Simulation summary

compound & system & method & remark & result \\
\hline
amorphous InGaZnO$_{4}$ & O atom (bonded to 1 In, 2 Ga and 1 Zn; to 1 In and 2 Ga without the defect; 3.10 Å from the defect) at an O vacancy holding one H (charge -1; as H on metal; the missing O was bonded to 1 In and 2 Ga; nearest metals Ga at 1.5 Å, Zn at 1.6 Å, Zn at 2.3 Å, Ga at 2.5 Å and Ga at 3.0 Å) & LAK on r²SCAN geometries & such values missed their lab check; a learned potential made the glass; metals trap two of the electrons, and in HSE06 such forms are almost never as stable as charge +1 & quadrupole coupling C_Q of ¹⁷O 3.19 MHz \\
amorphous In-Ga-Zn oxide (In:Ga:Zn = 1:1:4) & O atom (bonded to 1 In, 1 Ga and 1 Zn at 1.83 to 2.18 Å), defect-free, quenched sample 2 & LAK on r²SCAN geometries & such values missed their lab check; a learned potential made the glass & quadrupole coupling C_Q of ¹⁷O 4.80 MHz \\
amorphous GaZnO_x (Ga/Zn = 1/1) & O atom (bonded to 2 Ga and 1 Zn; 3.99 Å from the defect) at interstitial H (charge -1; as a hydroxyl; nearest metals Ga at 2.4 Å, Ga at 2.5 Å, Zn at 2.5 Å, Ga at 2.7 Å and Ga at 2.9 Å) & LAK on r²SCAN geometries & such values missed their lab check; a learned potential made the glass; metals trap two of the electrons, and in HSE06 such forms are almost never as stable as charge +1; includes a lasting rearrangement of the glass & quadrupole coupling C_Q of ¹⁷O 5.30 MHz \\
amorphous oxide with a metal composition of In:Ga:Zn = 2:1:3 & O atom (bonded to 3 In and 1 Zn; 2.67 Å from the defect) at an O vacancy (charge +2; the missing O was bonded to 1 In and 2 Zn; nearest metals Zn at 2.2 Å, Zn at 2.3 Å, In at 2.4 Å, Zn at 3.1 Å and In at 3.1 Å) & r2SCAN & such values missed their lab check; a learned potential made the glass & quadrupole coupling C_Q of ¹⁷O 4.56 MHz; field-gradient asymmetry η 0.65 \\
amorphous oxide with a metal composition of In:Ga:Zn = 4:2:3 & O atom (bonded to 2 In and 1 Ga; 3.24 Å from the defect) at interstitial H (charge -1; as a hydroxyl; nearest metals Zn at 2.3 Å, Zn at 2.3 Å, Zn at 2.5 Å, In at 2.7 Å and In at 3.1 Å) & r2SCAN & such values missed their lab check; a learned potential made the glass; it may ionize in a larger cell; metals trap two of the electrons, and in HSE06 such forms are almost never as stable as charge +1 & quadrupole coupling C_Q of ¹⁷O 5.50 MHz; field-gradient asymmetry η 0.15 \\
amorphous In-Ga-Zn oxide (In:Ga:Zn = 2:1:1) & O atom (bonded to 3 In and 1 Ga at 1.95 to 2.45 Å), defect-free, quenched sample 7 & r2SCAN & such values missed their lab check; a learned potential made the glass & quadrupole coupling C_Q of ¹⁷O 2.72 MHz; field-gradient asymmetry η 0.83 \\
amorphous InZnO_x (In/Zn = 1/1) & O atom (bonded to 2 In and 2 Zn; 2.74 Å from the defect) at an O vacancy holding one H (charge -1; as H on metal; the missing O was bonded to 2 In and 1 Zn; nearest metals In at 1.6 Å, In at 1.8 Å, Zn at 2.3 Å, In at 3.2 Å and In at 3.3 Å) & LAK on r²SCAN geometries & such values missed their lab check; a learned potential made the glass; the structure isn't a minimum in HSE06; it may ionize in a larger cell; metals trap two of the electrons, and in HSE06 such forms are almost never as stable as charge +1 & quadrupole coupling C_Q of ¹⁷O 1.38 MHz \\
amorphous oxide with a metal composition of In:Ga:Zn = 4:1:1 & O atom (bonded to 1 In, 2 Ga and 1 Zn at 1.90 to 2.17 Å), quenched, defect-free, sample ID 4 & LAK on r²SCAN geometries & such values missed their lab check; a learned potential made the glass & quadrupole coupling C_Q of ¹⁷O 2.95 MHz \\